orthorhombic AlGaO4Zn (Imma, No. 74); DFT (PBEsol); heat of formation: -2.28 eV atom⁻¹
trigonal As3BIn2 (P3m1, No. 156), (11-20) face, 8.0 Å thick film; DFT (PBE); CBM depth below vacuum: 4.13 eV
trigonal C2Na2Pd (P-3m1, No. 164), (11-20) face, 8.9 Å thick film; DFT-LDA; CBM depth below vacuum: 3.39 eV
tetragonal AlNbO6Pb2 (P4/mmm, No. 123), neutral lead vacancy defect, supercell size: 30 atoms, reference: pure elements; DFT (PBEsol); defect formation enthalpy ΔHf: 4.15 eV
trigonal AlAs2In2P (P3m1, No. 156), (11-20) face, 6.3 Å thick film; DFT (PBE); calculated VBM–CBM gap: 0.57 eV
rhombohedral N5Sc3Y2 (R-3m, No. 166), neutral scandium on the yttrium site, supercell size: 30 atoms; DFT (PBEsol); average outward breathing displacement of the defect's nearest neighbours: -0.067 Å; maximum host-atom displacement: 0.072 Å
trigonal AsGa3Sb2 (P3m1, No. 156), substitutional nitrogen impurity at the arsenic site, 1 in every 4 substituted; DFT (PBE); lattice constant a: 4.230 Å; lattice constant c: 10.34 Å; average bond length at the dopant site (4 nearest neighbors): 2.135 Å; ΔV_atom/V_atom: -4.519 %
rhombohedral C5Ta8 (R-3m, No. 166), neutral tantalum vacancy defect (4-fold site), Ta-rich limit, 26-atom supercell; r2SCAN meta-GGA; defect formation enthalpy ΔHf: 4.12 eV
monoclinic SeTe5 (C2, No. 5), (100) face, 11.8 Å thick film; r²SCAN+rVV10; E_surf: 0.52 J m⁻²
tetragonal Nb3NiZn (I4mm, No. 107), (110) face, 7.0 Å thick film; PET-OMat-S (machine-learned potential); E_surf: 1.78 J m⁻²
trigonal C2NbSi (P3m1, No. 156), substitutional gallium impurity at the silicon site (site 1 of 3), 1 in every 9 substituted; AM05; density of electronic states g(E) within roughly 0.4 eV on either side of the Fermi level: 0.357 states/eV per atom
orthorhombic CoCu3 (Pmmm, No. 47), (110) face, 8.1 Å thick film; BLYP (remark: doubtful: it includes the strain energy of another functional's geometry); E_surf: 1.21 J m⁻²
Sn3PbSe3S (P4/mmm); r²SCAN+SOC; calculated VBM–CBM gap: 0.00 eV
rhombohedral ordered MgTe0.25Se0.75 (R3m, No. 160), (11-20) face, 8.7 Å thick film; DFT (PBE); valence band maximum below the vacuum level: 5.81 eV
tungsten dioxide (WO2), substitutional phosphorus impurity at the oxygen site in a sheet, 12.5% P doping; DFT (PBE) (remark: doubtful); electron work function: 6.63 eV
rhombohedral CaCdGe2Li4 (R-3m, No. 166), substitutional scandium impurity at the calcium site, 1 in every 4 substituted; r2SCAN meta-GGA; density of electronic states g(E) within roughly 0.4 eV on either side of the Fermi level: 0.240 states/eV per atom
trigonal ordered In0.5Ga0.5As (P3m1, No. 156), (11-20) face, 8.4 Å thick film; PBE+D3(BJ); valence band maximum below the vacuum level: 5.00 eV
θ-aluminum oxide, substitutional gallium impurity at the aluminum site (4-fold site), 1 in every 12 substituted; HSE06@PBE; calculated maximum gap around the Fermi energy: 6.396 eV; calculated HOMO-LUMO energy gap ΔEHL: 6.396 eV; vs observed: undoped Al2O3 (θ, C2/m): band gap = 7.4 eV
monoclinic S4SnTa (P2/m, No. 10), 2D form, 3 ML; DFT-LDA; density of electronic states g(E) within roughly 0.2 eV on either side of the Fermi level: 0.401 states/eV per atom
orthorhombic Ge2IrNiTi2 (Pmn21, No. 31), (100) face, 7.7 Å thick film; DFT (PBEsol); electron work function: 4.55 eV
trigonal AlAs3In2 (P3m1, No. 156), (11-20) face, 4.3 Å thick film; PBE+D3(BJ) (remark: doubtful: it includes the strain energy of another functional's geometry); E_surf: 0.60 J m⁻²
hexagonal CrPTi (P-62m, No. 189), substitutional arsenic impurity at the phosphorus site (6-fold site), 11.1% As doping; r²SCAN+rVV10; density of electronic states g(E) within roughly 0.4 eV on either side of the Fermi level: 0.607 states/eV per atom
monoclinic Pt2SSe2Te (Cm, No. 8), (010) face, 3.8 Å thick film; DFT (PBEsol); mean nearest-neighbor separation: 2.323 Å; film thickness (nucleus to nucleus): 3.260 Å; closest atom–atom distance: 2.224 Å
monoclinic ordered ZrSi0.5Ge0.5 (P21/m, No. 11), (010) face, 5.8 Å thick film; r2SCAN meta-GGA; density of electronic states g(E) within roughly 0.2 eV on either side of the Fermi level: 0.349 states/eV per atom
rhombohedral InSbSeTe2 (R3m, No. 160), 2D form, 3 ML; PET-MAD-S 1.6+D3(BJ) (machine-learned potential); cleavage energy: 0.39 J m⁻²
tetragonal CuO2Sn (P4mm, No. 99), 2D form, 3 ML; DFT-LDA (remark: doubtful); electron work function: 5.48 eV
La2GaAlO6 (I4/m), (100) surface, 8.1 Å film; revPBE+D3(BJ) (remark: doubtful: it includes the strain energy of another functional's geometry); E_surf: 1.65 J m⁻²
CuSn4 (Ccce); r2SCAN meta-GGA; average volume per atom: 24.0 Å3/atom
trigonal CdTe3Zn2 (P3m1, No. 156), (11-20) face, 8.9 Å thick film; DFT (PBE); mean nearest-neighbor separation: 2.667 Å; film thickness (nucleus to nucleus): 7.578 Å; closest atom–atom distance: 2.617 Å
tetragonal FPPbZn (P4/nmm, No. 129), (100) face, 7.9 Å thick film; DFT (PBEsol); valence band maximum below the vacuum level: 4.71 eV
CsTlTiF6 (P3m1); DFT (PBEsol); heat of formation: -3.02 eV atom⁻¹
trigonal AuLiSn2 (P-3m1, No. 164), (10-10) face, 11.2 Å thick film; DFT-LDA; electron work function: 4.21 eV